{"formula": "Hf4N", "sg": "Pmna", "xc": "r2SCAN", "E_f [eV/atom]": -0.84}
{"formula": "GdRhTe", "sg": "P63mc", "xc": "r2SCAN", "remark": "the magnetic order is undecided", "magnetization M [μ_B/atom]": 2.34}
{"formula": "Ba2Zr3ReF20", "sg": "P1", "xc": "r2SCAN", "shear modulus G [GPa]": 18, "Young's modulus of elasticity [GPa]": 46}
{"formula": "In2GeSe", "sg": "I41/amd", "xc": "r2SCAN+rVV10", "V/N [Å^3/atom]": 23.5}
{"formula": "HgTaTe2", "sg": "R-3m", "case": "(0001) surface", "xc": "r2SCAN+rVV10", "WF [eV]": 4.65}
{"formula": "sodalite-type Sr4Al6O12S", "case": "(110) surface plane", "xc": "r2SCAN", "remark": "may be polar", "specific surface energy [J/m²]": 1.35}
{"formula": "GdCo4Sn6", "sg": "I-42m", "xc": "r2SCAN", "mass per unit volume [g/cm3]": 8.85, "E_hull (compound itself excluded from the hull) [meV/atom]": 46, "cohesive energy of the solid [eV/atom]": 3.99, "D(EF) [per eV per atom]": 0.39}
{"formula": "Ta4Fe3", "sg": "P6/mmm", "xc": "r2SCAN+rVV10", "max. atomic moment [μB]": 2.05, "μ_0M_s [T]": 0.53, "absolute DOS spin polarization at EF [%]": 24, "energy by which FM order is favored over the best competing order [meV per magnetic atom]": 13}
{"formula": "SrPd4Al8", "sg": "I4/mmm", "xc": "r2SCAN+rVV10", "E_f [eV/atom]": -0.67}
{"formula": "SrZnB2O5", "sg": "P-1", "xc": "HSE06", "calculated minimum direct energy gap [eV]": 5.77}
{"formula": "Ti6C5", "sg": "C2/m", "xc": "LDA", "V/N [Å^3/atom]": 10.6}
{"formula": "Y2InAl2", "sg": "P4/mbm", "xc": "r2SCAN+rVV10", "mass per unit volume [g/cm3]": 4.89, "E_hull (compound itself excluded from the hull) [meV/atom]": 41, "cohesive energy of the solid [eV/atom]": 4.33, "D(EF) [per eV per atom]": 0.55}
{"formula": "Ti3Si2", "sg": "P4/mbm", "case": "(100) surface plane", "xc": "r2SCAN", "WF [eV]": 3.89}
{"formula": "Cu3SiSe4", "sg": "I-42m", "xc": "r2SCAN", "shear modulus G [GPa]": 27, "Young's modulus of elasticity [GPa]": 72}
{"formula": "AgIn2SbTe2", "sg": "I-4m2", "xc": "HSE06", "calculated minimum direct energy gap [eV]": 0.49, "calculated band gap in the presence of spin-orbit coupling [eV]": 0.26}
{"formula": "YGa", "sg": "Pm-3m", "xc": "r2SCAN", "calculated VBM–CBM gap [eV]": 0.00}